Computed values

formula & space group & system & theory & remark & result \\
\hline
clean (110) facet of W & - & reaction pyridine → C5H4N* + H* (by C-H scission), 1.13 nm² of surface per supercell & optB88-vdW//r2SCAN+rVV10 & not checked against measurements & ΔE_r for forming the adsorbed products from the non-interacting reactants -2.83 eV \\
gaseous AuMe(NH3) & - & name: ammine(methyl)gold & ωB97M-V//ωB97X-D3(BJ) & - & Au 6s contribution to the hole orbital after ionisation without geometry relaxation 40 %; C 2p contribution to the hole orbital after ionisation without geometry relaxation 38 %; Au 5d contribution to the hole orbital after ionisation without geometry relaxation 17 %; root-mean-square orbital radius r_rms of the electron removed by vertical ionization 1.6 Å \\
an extra O atom in amorphous W2N & - & in one cell, at the most stable site, with nearby atoms W 2.05, W 2.10, W 2.11, W 2.17 Å away, without zero-point energy & r²SCAN & not checked against measurements; a cell of the glass isn't fully settled; a learned potential made the glass & solution energy per atom at the most stable site relative to triplet O₂ gas -3.50 eV \\
alpha-quartz SiO₂ & - & Sn–O complex (Sn_Si–Oᵢ), charge +1, spin 1/2, about C1 symmetry, nucleus: Si with 4 O at 1.58 to 1.74 Å, 2.32 Å from the atom with the most spin & HSE & - & atomic spin population (Voronoi partitioning) 0.001 electrons; net s-electron spin within the atom's projector augmented-wave sphere -0.001 electrons; integrated p spin density inside the atomic PAW sphere -0.002 electrons; d-orbital spin population in the atom's PAW sphere 0.001 electrons \\
unimolecular decomposition Sc(OH)₂⁻ → OH + Sc(OH)⁻ in vacuum & - & - & ωB97M-V//ωB97X-D3(BJ) & not checked against measurements & E_diss at 0 K 5.21 eV \\
LuRu intermetallic & #221 & structure optimized with r2SCAN & LAK + Boltzmann transport with a constant mean free path & not checked against measurements & transverse Lorentz-force magnetoresistance Δρ/ρ (mean over three axes, B × MFP = 100 T nm) 1.0 %; transverse Lorentz-force magnetoresistance Δρ/ρ (mean over three axes, B × MFP = 1000 T nm) 21 %; longitudinal orbital MR (three-axis average, field × mean free path = 100 T nm) 0.46 %; longitudinal orbital MR (three-axis average, field × mean free path = 1000 T nm) 8.8 % \\
OH⁻ attack on an Y(OH)F(H₂O)-OY(OH)₂(H₂O) cluster representing Y₂O₃ with Y–O bond rupture in aqueous medium & - & hydrolysis reaction, 3 additional explicit waters, etchant concentration 1 mol/L & ωB97M-V/C-PCM//B3LYP-D4 & this method missed its lab check; includes the metal's uptake of water; the metal may hold too few waters; forms with a further bridge, which can be much lower, were left out & G(reactant complex) − G(separated reactants) at 25 °C -157.5 kJ/mol; activation free energy ΔG‡ for breaking the Y-O bond at 25 °C (referenced to infinitely separated reactants) -104.3 kJ/mol; ΔG(separated reactants → product complex) at 25 °C -97.4 kJ/mol \\
wurtzite GaN with Mg on 4.17% of the cation sites and Nb on 2.08% of the cation sites & - & stress-free, one quasi-random Ga45Mg2NbN48 cell & r2SCAN+rVV10 & not checked against measurements & unit-cell parameter a 3.191 Å; c lattice parameter 5.183 Å \\
W_6 cluster on the clean AlN(10-10) surface & - & no reaction with the surface & HSE06+D3(BJ)//r2SCAN+rVV10 & the same calculation in r2SCAN+rVV10 missed its lab check; a larger cell may hold a lower, longer shape; the program warned about an electronic state; the flat form isn't level & energy of the heaped or upright form less the flat-lying form 0.69 eV \\
Si(100)-(2×1), with one H on each dimer atom & - & S atom (in O2S; bonded to 2 O, and to Si of the surface) of reacted SO2 (inserted into a surface Si-Si bond), coverage 0.85 per nm² & HSE06 ΔSCF on r2SCAN+rVV10 geometries & not checked against measurements; other products may be lower; less sure, as electrons probably drifted into a level that the hole pulls down & S 2p3/2 CLS relative to S coordinated to 2 O in an isolated SO₂ molecule -4.89 eV \\
hydrogen adatom on free-standing single-layer 1T-PtS₂ & - & - & r2SCAN+rVV10 & not checked against measurements & binding energy of the free neutral atom to the sheet (positive if bound) 1.55 eV \\
initially bare wurtzite ZnO(10-10) after replacing 0.7 O per nm² by 2 Br apiece & - & reaction O(surface) + 2 HBr(g) → 2 Br(surface) + H2O(g), periodic surface cell, 1.34 nm² in area & RPBE//r2SCAN+rVV10 & not checked against measurements & cumulative average reaction energy up to this coverage, starting from zero -2.08 eV \\
the gas-phase reaction GaCl2(NH2) → GaCl2 + NH2 & - & - & r2SCAN-D4//PBE0-D3(BJ) & not checked against measurements & bond-breaking enthalpy at 298 K 341.0 kJ/mol \\
bare TiN(100) & - & Cl atom (bonded to Ti of the surface; one of 2 alike) of the adsorbed product of the step HfCl3* → HfCl2* + Cl* (earlier: HfCl4 dissociates at its bond to Cl), coverage 0.86 per nm² & RPBE ΔSCF on r2SCAN+rVV10 geometries & its lab check passed, but had no case like this; the product may have lower forms & chlorine 2p3/2 electron binding energy below the Fermi level after calibration against a single experimental peak 197.93 eV \\
HCHO adsorbed on hydroxylated monoclinic ZrO2(-111), with 4.5 bridging OH per nm² & - & coverage 0.75 per nm², intact & ωB97M-V//r2SCAN+rVV10 & not checked against measurements; a bond of the surface opens & adsorbate binding energy E_b (more negative = stronger binding) -1.46 eV \\
CuAl2 & I4/mcm & Mg migration by the vacancy mechanism, on Al's site, paired with a vacancy of Al & r²SCAN & this method missed its lab check; an upper bound & activation energy of diffusion at a fixed vacancy concentration 0.53 eV \\
Ni(CO)⁻ + N₂ channel of dissociative attachment to Ni(CO)(N₂) in the gas phase & - & - & ωB97M-V//ωB97X-D3(BJ) & not checked against measurements & thermodynamic threshold (T = 0 K) 0.64 eV \\
chlorine on Sc sites in the Al₃Sc(111) / Ti-terminated TiN(111) coincidence interface & - & solute coverage 1 atom per 0.87 nm², 1:4 coincidence cell, 0° rotation, TiN strained -3.4% and -3.4% & r²SCAN & not checked against measurements; an idealized interface, with no sites tried inside the TiN; the conductor would break within itself first & energy of segregation to the TiN free surface created by fracture, from a substitutional site in bulk Al₃Sc (negative if exothermic) -4.35 eV \\
CH₃* adlayer on C49-TiSi₂(021) (Si termination, a < c < b) & - & slab area 1.36 × 10⁻¹⁴ cm² per cell & r2SCAN+rVV10//rev-vdW-DF2 & not checked against measurements & adsorption energy per adsorbate averaged over the adlayer, 0.7 per square nanometre, negative if bound -2.68 eV; adsorption energy per adsorbate averaged over the adlayer, 3.7 per square nanometre, negative if bound -2.50 eV; adsorption energy per adsorbate averaged over the adlayer, 5.2 per square nanometre, negative if bound -2.44 eV; adsorption energy per adsorbate averaged over the adlayer, 7.4 per square nanometre, negative if bound -2.33 eV; adsorption energy per adsorbate averaged over the adlayer, 8.8 per square nanometre, negative if bound -2.17 eV \\
the gas-phase dissociative ionization e⁻ + Si(allyl)F3 → SiF3 + allyl⁺ + 2 e⁻ & - & - & ωB97M-V//ωB97X-D3(BJ) & not checked against measurements & thermodynamic threshold (T = 0 K) 11.68 eV \\
aluminum arsenide AlAs & - & O–Si complex (O_As–Si_Al), charge +1, C3v symmetry, local vibrational mode: the 3rd highest of 5, in a phonon gap & PBEsol at r2SCAN's lattice & its lab check passed, but had no case like this & harmonic frequency calculated in the 64-atom host supercell with one k-point 248 cm^-1 \\
a-InZnO (In:Zn = 2:1) & - & O atom (bonded to 4 In; 2.69 Å from the defect) at an O vacancy (charge +2; the missing O was bonded to 3 In; nearest metals In at 2.1 Å, In at 2.6 Å, In at 3.4 Å, In at 3.5 Å and In at 3.5 Å) & LAK on r2SCAN geometries & such values missed their lab check; a learned potential made the glass & ¹⁷O quadrupolar coupling constant C_Q -3.63 MHz \\
gaseous tmeda & - & tmeda: tetramethylethylenediamine & PBE0-D3(BJ) & - & shortest C-H bond length 1.090 Å; upper end of the C-H bond length range 1.11 Å; C–N distance 1.44 Å; C-C distance 1.52 Å \\
(001)-oriented monoclinic HfO₂ on amorphous SiO₂ & - & Si atom (bonded to 1 H at 1.44 Å and 3 O at 1.61 to 1.64 Å; bonded to the added H; 1.5 Å into the amorphous SiO2 from the interface) at interstitial H (charge -1; 1.3 Å into the amorphous SiO2 from the interface) in a stack & PBEsol ΔSCF on HSE06 geometries & atoms' shifts narrowly missed their lab check; one small model of the interface; the frozen core made Si's shifts 12% too large in test molecules & Si 2p BE shift vs. the same atom without the defect -1.62 eV; initial-state component of the Si 2p CLS vs. the same atom in the defect-free cell -1.55 eV; final-state component of the Si 2p CLS vs. the same atom in the defect-free cell -0.07 eV \\